First-principles data

compound, space group, system, theory, remark, result
amorphous Si3N4 surface with 4.3 NH2 nm⁻² and 4.3 NH nm⁻², -, "reaction C4H7O2* + H* → nPrCOOH at a full inhibitor layer of butanoic acid (bound by nPrCOOH + NH2* → C4H7O2* + NH3; 4.3 per nm²), supercell area of 1.16 nm²", transition-state theory on optB88-vdW//r2SCAN+rVV10, r2SCAN+rVV10 missed its lab check on layers' densities and losses; a higher saddle may lie on the way; its edge-sharing tetrahedra may be unusually reactive; one patch of a glass that a learned potential made; the slab has a lower form; with estimated vibrations, log10 of the rate constant of the forward reaction in s⁻¹ (250 °C) -11.6
"Si/W2N(001) (single adatom, clean surface, tetragonal β-Mo2N structure type)", -, -, transition-state theory on RPBE with rev-vdW-DF2's prefactor, "the same calculation in r2SCAN+rVV10 missed its lab check on barriers; the surface is metastable, as it has a lower form", rate per path of hopping in the easiest direction (25 °C) 1.6e-14 s⁻¹; rate per path of hopping in the easiest direction (100 °C) 3.6e-09 s⁻¹; rate per path of hopping in the easiest direction (250 °C) 0.0045 s⁻¹; rate per path of hopping in the easiest direction (400 °C) 11 s⁻¹
layered hexagonal (held flat) GaN with La on 33.3% of the cation sites, -, "clamped to the wurtzite phase's (0001) plane at +2% biaxial strain, one quasi-random Ga32La16N48 cell", r2SCAN+rVV10, -, effective coordination number of Ga 3.4; mean bond length of Ga 1.925 Å; effective coordination number of La 4.0; mean bond length of La 2.368 Å; effective coordination number of N 2.5; mean bond length of N 1.943 Å
gaseous Co(tBu-dad)2, -, "tBu-dad: 1,4-di-tert-butyl-1,4-diazabutadiene", ωB97M(2)//PBE0-D3(BJ), -, energy of the broken-symmetry quartet relative to the doublet 38.9 kJ/mol
"Si-N cleavage in SiH(NH2)2-NHSiH3 (cluster model of H-rich nitride or polysilazane, etchant: HF2⁻, solvent: water)", -, "with 3 extra explicit water molecules and 1 M etchant, via an associative route", ωB97M-V/SMD//B3LYP-D4, this method missed its lab check, electronic energy of the reactant complex relative to the separated reactants -44.2 kJ/mol; electronic energy of the first transition state relative to the separated reactants (Si-F forms) -34.3 kJ/mol; electronic energy of the first intermediate relative to the separated reactants (adduct) -114.2 kJ/mol; electronic energy of the second transition state relative to the separated reactants (Si-F forms) -45.6 kJ/mol; electronic energy of the second intermediate relative to the separated reactants (adduct) -82.6 kJ/mol; electronic energy of the third transition state relative to the separated reactants (H transfer) -51.4 kJ/mol
Nb2N, P-31m, "H trapped at a vacancy of N, lowest-energy N site, H coordinated to 6 Nb", PBEsol on rescaled r2SCAN geometries, not checked against measurements, "binding energy of interstitial H to the vacancy (positive if they attract, without zero-point energy) 0.58 eV; binding energy of interstitial H to the vacancy (positive if they attract, with zero-point energy from r2SCAN) 0.57 eV"
"ZnEt2 adsorbed on fluorinated monoclinic ZrO2(-111), with 18.0 F per nm²", -, "coverage 0.75 × 10¹⁴ cm⁻², molecular state", r2SCAN+rVV10, "the surface is metastable, as it has a lower form; a bond of the surface opens", deformation energy of the surface 0.30 eV; deformation energy of the adsorbate 0.07 eV; interaction energy of the deformed adsorbate and surface -1.02 eV; nonlocal dispersion term of the adsorption energy -0.44 eV
bare ruthenium(0001), -, "reaction [C5H6O2]H* + Ru(EtCp)(dmpd) → [C5H6O2]Ru(EtCp)* + Hdmpd (Ru(EtCp)(dmpd) = (2,4-dimethylpentadienyl)(ethylcyclopentadienyl)ruthenium) at a full inhibitor layer of acetylacetone (enol) (bound by Hacac → C5H7O2* + ½ H2; 2.5 per nm²), supercell area of 1.57 nm²", r2SCAN+rVV10, -, Bader charge of the reacting O atom at the transition state -1.17 e; Bader charge of the reacting H atom at the transition state 0.48 e; Bader charge of the reacting Ru atom at the transition state 0.79 e; Bader charge of the reacting C atom at the transition state -0.18 e